Simulation summary

formula  system  functional  remark  result
ZnSnO3 in non-crystalline form  reaction Zn-O + H2O → Zn-OH + H-O of one molecule with one Zn-O bond, for a single typical 1.99 Å bond, target Zn 4-fold coordinated by O, leaving O 4-fold by Zn at 90°, 109° and 113° to the bond  transition-state theory on r2SCAN+rVV10  not checked against measurements; a learned potential made the glass; other bonds change too; the search is unsure in glasses with a metal; includes the molecule's move from another atom, where it may react more easily; rough, as the saddle's unstable mode wasn't resolved; no tunnelling or back reaction  log10 of the rate constant in s⁻¹ from the pre-reaction complex at 400 °C -1.8; log10 of the rate constant in s⁻¹ from the pre-reaction complex at 900 °C 4.5
amorphous WO3  reaction W-O + H2 → W-H + H-O of one molecule with one W-O bond, at one 1.69 Å bond picked as typical, with the attacked W bonded to 5 O, and the leaving O to 1 W  transition-state theory on r2SCAN+rVV10  not checked against measurements; a learned potential made the glass; its cells are open ones, with large voids; may be several orders of magnitude too high; the search is unsure in glasses with a metal; reducing the cations instead may be far more favourable; the attacked bond doesn't fully break; no tunnelling or back reaction  log10 of the rate constant in s⁻¹ from the pre-reaction complex at 25 °C -19.8; log₁₀ of the pseudo-first-order rate constant per bond in s⁻¹, in equilibrium with gas at 1 bar and 25 °C -23.6
hydrogenated amorphous silicon, with 10% H (modelled as H12Si108)  reaction Si-H + NH3 → Si-NH2 + H2 of one molecule with one Si-H bond, at one 1.51 Å bond picked for a low product, with the attacked Si bonded to 1 H and 3 Si, and the leaving H to 1 Si  transition-state theory on r2SCAN+rVV10  not checked against measurements; a learned potential made the glass; may be several orders of magnitude too high; the highest of 2 saddles; no tunnelling or back reaction  log10 of the rate constant in s⁻¹ from the pre-reaction complex at 25 °C 0.8
diffusion of O toward the bulk at the Ni/Si-terminated NiSi(010) surface  b < a < c, O coverage 1.7 nm⁻², from the lowest-energy adsorption site to the lowest-energy site at depth ≤ 2.15 Å  r2SCAN+rVV10 + harmonic transition-state theory on rescaled rev-vdW-DF2 geometries and vibrations  not checked against measurements; a whole plane shifted sideways, so it may depend on the slab's size; a lower route may have been missed; rough, as the saddle is mainly a motion of other atoms  log10 of the rate coefficient in 1/s at 200 °C -26.3; log10 of the rate coefficient in 1/s at 300 °C -19.5; log10 of the rate coefficient in 1/s at 400 °C -14.7
amorphous GeO2  reaction Ge-O + CH3OH → Ge-OCH3 + H-O of one molecule with one Ge-O bond, at one 1.76 Å bond picked as typical, with the attacked Ge bonded to 4 O, and the leaving O to 2 Ge at an angle of 116° to the bond  transition-state theory on r2SCAN+rVV10  not checked against measurements; a learned potential made the glass; may be several orders of magnitude too high; the highest of 2 saddles; a higher saddle may lie on the way; no tunnelling or back reaction  log10 of the rate constant in s⁻¹ from the pre-reaction complex at 25 °C 0.0; log₁₀ of the pseudo-first-order rate constant per bond in s⁻¹, in equilibrium with gas at 1 bar and 25 °C -9.7
inward diffusion of N at the W(100) surface  1.2 N atoms/nm², from its most stable site up to 2.15 Å deep to that 2.15 to 4.3 Å deep  rev-vdW-DF2 + harmonic transition-state theory  this method missed its lab check  log10 of the rate coefficient in 1/s at 200 °C -1.9; log10 of the rate coefficient in 1/s at 300 °C 0.7; log10 of the rate coefficient in 1/s at 400 °C 2.5
gas-phase reaction CH2CCHNH2 → CHCCHNH + H2  -  transition-state theory on PBE0-D3(BJ) with Lindemann falloff  the same calculation in ωB97M-V missed its lab check on main-group rates  log10(k_uni/s⁻¹) at 300 °C, 100 Pa N2 buffer gas -14.8
diffusion of Cl toward the bulk at the Al/Rh-terminated RhAl(110) surface  Cl at 1.3 atoms/nm², initial state the most stable surface site, final state the most stable site 2.15–4.3 Å beneath the surface  BEEF-vdW + harmonic transition-state theory on rescaled rev-vdW-DF2 geometries and vibrations  not checked against measurements; the saddle leads to a state with a displaced host atom  log10 of the rate coefficient in 1/s at 200 °C -75.6; log10 of the rate coefficient in 1/s at 300 °C -60.3; log10 of the rate coefficient in 1/s at 400 °C -49.6
inward S diffusion at stepped Rh(211)  from the most stable adsorbed state of S to its most stable absorbed state at depth ≤ 2.15 Å, at 1.4 atoms/nm²  BEEF-vdW + harmonic transition-state theory on rescaled rev-vdW-DF2 geometries and vibrations  not checked against measurements; rough, as the saddle is mainly a motion of other atoms; the saddle leads to a state with a displaced host atom  log10 of the rate coefficient in 1/s at 200 °C -15.5; log10 of the rate coefficient in 1/s at 300 °C -10.6; log10 of the rate coefficient in 1/s at 400 °C -7.2
Nb2O5 in non-crystalline form  reaction Nb-O + CH3OH → Nb-OCH3 + H-O of one molecule with one Nb-O bond, one bond chosen as representative, 1.83 Å long, coordination 5 O at the attacked Nb and 2 Nb at the leaving O, angle at that O 136°  transition-state theory on r2SCAN+rVV10  not checked against measurements; a learned potential made the glass; other bonds change too; the search is unsure in glasses with a metal; includes the molecule's move from another atom, where it may react more easily; the attacked bond doesn't fully break; the search may have missed a lower form; no tunnelling or back reaction  log10 of the rate constant in s⁻¹ from the pre-reaction complex at 400 °C 6.9; log10 of the rate constant in s⁻¹ from the pre-reaction complex at 900 °C 9.6
InGaZnO4 in non-crystalline form  reaction Ga-O + H2O → Ga-OH + H-O of one molecule with one Ga-O bond, attack at Ga with 4 O nearest neighbors, breaking a typical 1.84 Å bond to O, which has 2 Ga and 1 Zn neighbors and bond angles of 118° and 122° with that bond  transition-state theory on r2SCAN+rVV10  not checked against measurements; a learned potential made the glass; other bonds change too; the search is unsure in glasses with a metal; includes the molecule's move from another atom, where it may react more easily; the attacked bond doesn't fully break; no tunnelling or back reaction  log10 of the rate constant in s⁻¹ from the pre-reaction complex at 400 °C 12.3; log10 of the rate constant in s⁻¹ from the pre-reaction complex at 900 °C 12.7
B out-diffusion at the Si/Ti-terminated TiSi(210) surface  axes b < c < a, 1.0 B atoms/nm², from its most stable site 2.15 to 4.3 Å deep to that up to 2.15 Å deep  rev-vdW-DF2 + harmonic transition-state theory  not checked against measurements  log10 of the rate coefficient in 1/s at 200 °C -6.7; log10 of the rate coefficient in 1/s at 300 °C -3.3; log10 of the rate coefficient in 1/s at 400 °C -0.9
outward diffusion of H at the Cu(100) surface  the most weakly bound atom of an adsorbed layer of 15.4 H atoms/nm² (9 per cell), with the others left on the surface, from its most stable site up to 2.15 Å deep to that on the surface, no tunneling  RPBE + harmonic transition-state theory on rescaled rev-vdW-DF2 geometries and vibrations  not checked against measurements; a host atom moved far off its site; metastable, as a structure with another adatom moved lies lower; rough, as the saddle is mainly a motion of other atoms; the saddle leads to a state with another adatom moved  log10 of the rate coefficient in 1/s at 200 °C 8.3; log10 of the rate coefficient in 1/s at 300 °C 9.1; log10 of the rate coefficient in 1/s at 400 °C 9.7
amorphous GeSe2  reaction Se-Se + HBr → Se-Br + H-Se of one molecule with one Se-Se bond, at one 2.34 Å bond picked as typical, with the attacked Se bonded to 1 Se and 1 Ge, and the leaving Se to 1 Se and 1 Ge at an angle of 102° to the bond  transition-state theory on r2SCAN+rVV10  not checked against measurements; a learned potential made the glass; may be several orders of magnitude too high; the highest of 2 saddles; the attacked bond doesn't fully break; no tunnelling or back reaction  log10 of the rate constant in s⁻¹ from the pre-reaction complex at 25 °C -16.7; log₁₀ of the pseudo-first-order rate constant per bond in s⁻¹, in equilibrium with gas at 1 bar and 25 °C -16.9
GeSe in non-crystalline form  reaction Ge-Ge + H2 → Ge-H + H-Ge of one molecule with one Ge-Ge bond, cleaving one typical 2.72 Å bond, attacked Ge center with 2 Se and 1 Ge ligands, leaving Ge with 2 Se and 2 Ge, angles to the bond at the leaving atom 114°, 115° and 127°  transition-state theory on r2SCAN+rVV10  not checked against measurements; a learned potential made the glass; may be several orders of magnitude too high; no tunnelling or back reaction  log10 of the rate constant in s⁻¹ from the pre-reaction complex at 25 °C -6.4; log₁₀ of the pseudo-first-order rate constant per bond in s⁻¹, in equilibrium with gas at 1 bar and 25 °C -12.9
As2Se3 in non-crystalline form  reaction As-Se + HCl → As-Cl + H-Se of one molecule with one As-Se bond, at one 2.4 Å bond picked as typical, with the attacked As bonded to 3 Se, and the leaving Se to 1 Se and 1 As at an angle of 97° to the bond  transition-state theory on r2SCAN+rVV10  not checked against measurements; a learned potential made the glass; other bonds change too; may be several orders of magnitude too high; the highest of 2 saddles; no tunnelling or back reaction  log10 of the rate constant in s⁻¹ from the pre-reaction complex at 25 °C -9.2
C migration (outward) at Al3Ta(110) (Al termination)  C areal density 1.4 nm⁻², from the energetically preferred site 2.15–5 Å below the surface to that in the top 2.15 Å  rev-vdW-DF2 + harmonic transition-state theory  not checked against measurements; a whole plane shifted sideways, so it may depend on the slab's size; a lower route may have been missed  log10 of the rate coefficient in 1/s at 200 °C -9.7; log10 of the rate coefficient in 1/s at 300 °C -5.7; log10 of the rate coefficient in 1/s at 400 °C -2.8
inward diffusion of F at the Al-terminated Al3Ti(110) surface  1.4 F atoms/nm², from its most stable site up to 2.15 Å deep to that 2.15 to 5 Å deep  RPBE + harmonic transition-state theory on rescaled rev-vdW-DF2 geometries and vibrations  not checked against measurements  log10 of the rate coefficient in 1/s at 200 °C 9.5; log10 of the rate coefficient in 1/s at 300 °C 10.0; log10 of the rate coefficient in 1/s at 400 °C 10.4
inward diffusion of Cl at the Al/Ni-terminated NiAl(110) surface  1.4 Cl atoms/nm², from its most stable site on the surface to that 2.15 to 4.3 Å deep  BEEF-vdW + harmonic transition-state theory on rescaled rev-vdW-DF2 geometries and vibrations  not checked against measurements; the saddle leads to a state with a displaced host atom  log10 of the rate coefficient in 1/s at 200 °C -60.5; log10 of the rate coefficient in 1/s at 300 °C -47.8; log10 of the rate coefficient in 1/s at 400 °C -39.0